Calculated properties

Task: estimate the r²SCAN+rVV10 result for Cs₂PbPdBr₆ (No. 225).
Answer: density 5.16 g/cm³, energy above competing phases 33 meV/atom and cohesive energy 3.07 eV/atom

Task: estimate the r²SCAN result for CuRhSe4 (P21/c).
Answer: density 7.09 g/cm³, cohesive energy 3.58 eV/atom and states at Fermi level 0.31 per eV per atom

Q: What does r²SCAN give for Ca₂BiVO₆ (No. 36)?
A: The density is 4.93 g/cm³, the energy above competing phases is -40 meV/atom and the cohesive energy is 5.52 eV/atom.

Q: What does r²SCAN+rVV10 give for Rb₂SnBr₄ (No. 64)?
A: The density is 3.69 g/cm³, the energy above competing phases is 42 meV/atom and the cohesive energy is 3.06 eV/atom.

Task: estimate the r²SCAN+U result for K₂NiMnCl₆ (No. 14).
Answer: density 2.85 g/cm³ and energy above competing phases 22 meV/atom

Task: estimate the r²SCAN result for Li₂CrMn₃As₃ (No. 15).
Answer: density 4.67 g/cm³ and cohesive energy 3.32 eV/atom

Task: estimate the GGA-PBE result for V₃P (No. 223).
Answer: density 6.18 g/cm³, energy above competing phases 27 meV/atom, cohesive energy 5.56 eV/atom and states at Fermi level 0.47 per eV per atom

Q: What does r²SCAN+U give for Ba₃MnTc₂O₉ (No. 160)?
A: The density is 6.51 g/cm³.

Q: What does r²SCAN give for MnSeO₄ (No. 63)?
A: The density is 4.19 g/cm³, the energy above competing phases is 209 meV/atom and the cohesive energy is 4.05 eV/atom.
Experiment gives it a density of 4.175 g/cm³ (α, NiSO4 type, X-ray density).

Task: estimate the r²SCAN result for GdPtAu₄ (No. 160).
Answer: density 16.46 g/cm³, energy above competing phases 8 meV/atom, cohesive energy 4.46 eV/atom and states at Fermi level 0.44 per eV per atom

Q: What does r²SCAN+rVV10 give for TlHg₄F₅ (No. 129)?
A: The density is 10.04 g/cm³, the energy above competing phases is 5 meV/atom and the cohesive energy is 2.45 eV/atom.

Q: What does r²SCAN give for Sc₂Ni₃GeSi₄ (No. 72)?
A: The density is 5.29 g/cm³, the cohesive energy is 5.13 eV/atom and the states at Fermi level is 0.251 per eV per atom.

Task: estimate the r²SCAN result for Li3FeVO5 (Cm).
Answer: density 4.03 g/cm³ and cohesive energy 5.08 eV/atom

Task: estimate the r²SCAN result for Ca₂VN₃ (No. 63).
Answer: density 3.69 g/cm³, energy above competing phases 145 meV/atom and cohesive energy 5.14 eV/atom

Q: What does r²SCAN give for AcPtGe2 (Cmcm)?
A: The density is 10.52 g/cm³, the cohesive energy is 5.22 eV/atom and the states at Fermi level is 0.336 per eV per atom.

Q: What does r²SCAN+U give for CaLaFeO₄ (No. 107)?
A: The density is 5.43 g/cm³ and the energy above competing phases is 61 meV/atom.

Task: estimate the r²SCAN result for ErRhZn (Pnma).
Answer: density 10.24 g/cm³, energy above competing phases -16 meV/atom and states at Fermi level 0.42 per eV per atom

Task: estimate the r²SCAN result for Ba2CeO4 (Pbam).
Answer: density 6.12 g/cm³, energy above competing phases -11 meV/atom and cohesive energy 6.02 eV/atom

Task: estimate the r²SCAN result for Mg3Ag (Pm-3n).
Answer: density 3.72 g/cm³, energy above competing phases 90 meV/atom, cohesive energy 2.04 eV/atom and states at Fermi level 0.47 per eV per atom

Q: What does r²SCAN give for Li2Cu5S5 (P3m1)?
A: The density is 4.29 g/cm³, the energy above competing phases is 41 meV/atom, the cohesive energy is 3.66 eV/atom and the states at Fermi level is 0.67 per eV per atom.

Task: estimate the r²SCAN+rVV10 result for CaHI (P4/nmm).
Answer: density 3.96 g/cm³, energy above competing phases -31 meV/atom and cohesive energy 3.30 eV/atom
In experiments on CaHI (P4/nmm), the density is 3.65 g/cm³ (PbClF type, 298 K).

Q: What does HSE give for KAgF3 (Pnma)?
A: The density is 4.07 g/cm³.

Task: estimate the r²SCAN+U result for K2NaTiF6 (Immm).
Answer: density 2.99 g/cm³ and energy above competing phases -36 meV/atom

Q: What does r²SCAN give for Ni₂CoAlSe₄ (No. 1)?
A: The density is 5.17 g/cm³, the cohesive energy is 3.94 eV/atom and the states at Fermi level is 0.196 per eV per atom.

Q: What does r²SCAN give for CaAu2Al2 (P4/nmm)?
A: The density is 8.06 g/cm³, the cohesive energy is 3.91 eV/atom and the states at Fermi level is 0.39 per eV per atom.

Task: estimate the GGA-PBE result for ZrTa₇WS (No. 129) (no spin).
Answer: density 14.28 g/cm³, cohesive energy 7.72 eV/atom and states at Fermi level 1.05 per eV per atom